{"formula": "α-cristobalite SiO2(101) with 4.9 single silanols per nm²", "case": "etch step (*O)3SiCl + HCl(g) + H2O(g) → (*O)2SiCl2 + *OH + H2O(g) (HCl breaking the Si-O back bond, with H2O as the proton's relay), 1.63 nm² cell", "xc": "HSE06-D3(BJ)//r2SCAN+rVV10", "remark": "not checked against measurements; a better way to the gas may need less", "desorption energy of the gas-phase product [eV]": 0.34}
{"formula": "β-Si3N4(0001) terminated with 6.0 NH2 and 6.0 NH groups per nm²", "case": "reaction N-H* + TiCp(NMe2)3 → N-Ti(C5H5)(NMe2)2* + HNMe2 (first ligand exchange), in-plane supercell area of 1.50 nm²", "xc": "HSE06-D3(BJ)//r2SCAN+rVV10 with a ωB97M-V cluster correction", "remark": "not checked against measurements; includes a rearrangement after desorption", "desorption energy of the gas-phase product [eV]": -0.69}
{"formula": "(111)-oriented Si with 100% of its top-layer atoms carrying one OH apiece", "case": "etch step (*Si)3Si(OH) + H2O(g) + H2O(g) → (*Si)2Si(OH)2 + *SiH + H2O(g) (H2O breaking the Si-Si back bond, with a second H2O as the proton's relay), simulation cell of 1.15 nm²", "xc": "HSE06-D3(BJ)//r2SCAN+rVV10 with a CCSD(T) cluster correction", "remark": "not checked against measurements; a better way to the gas may need less", "desorption energy of the gas-phase product [eV]": 0.72}